{"formula": "Si", "case": "B(Si), charge -1, Td symmetry, local vibrational mode: the only one, 3-fold degenerate", "xc": "r²SCAN", "harmonic wavenumber ν̃ [cm⁻¹]": 613, "ω_harm (64-site cell, 1 k-point) [cm⁻¹]": 615, "harmonic wavenumber ν̃ after ¹¹B → ¹⁰B isotope substitution of the defect boron atom [cm⁻¹]": 637}
{"formula": "α-cristobalite SiO2(101) slab bearing 4.9 single silanols (≡Si-OH) per square nanometer of surface", "case": "band of the antisymmetric N-C stretch of CH3 bonded to N (mixed with the rock of CH3 bonded to N; bend of OH bonded to Si; the lower in wavenumber of 2 such; one mode per cell) at the reacting site before the step O-Hf(C5H5)(NMe2)2* → O-HfH(C5H5)(NMe2)* + MeN=CH2 (earlier: HfCp(NMe2)3 binds at O-H and loses NMe2 as HNMe2), in-plane cell area of 1.6 nm²", "xc": "r2SCAN+rVV10", "remark": "such values missed their lab check in r2SCAN+rVV10", "band position (harmonic approximation) [cm⁻¹]": 1131}
{"formula": "H-terminated 4H-SiC(0001) (one H per surface Si atom)", "case": "band of the antisymmetric deformation of CH3 bonded to Si (6 modes per cell) at the reacting site after the step Si-H* + SiMe3(NMe2) → Si-SiMe3* + HNMe2, in-plane cell area of 1.0 nm²", "xc": "GGA-PBEsol", "remark": "the product may have lower forms", "intensity-weighted mean harmonic frequency [cm⁻¹]": 1377}
{"formula": "(0001)-oriented β-Si3N4 with 6.0 NH2 and 6.0 NH surface species per nm²", "case": "band of the antisymmetric N-H stretch of hydrogen-bonded NH2 bonded to two Si (one mode per cell) at the reacting site after the step N-MoF5* + NH3 → N-MoF4(NH2)* + HF (earlier: MoF6 binds at N-H and loses F as HF; one surface proton had also moved), in-plane cell area of 1.5 nm²", "xc": "GGA-PBEsol", "remark": "such values missed their lab check in r2SCAN+rVV10; the product may have lower forms", "band position (harmonic approximation) [cm⁻¹]": 2854}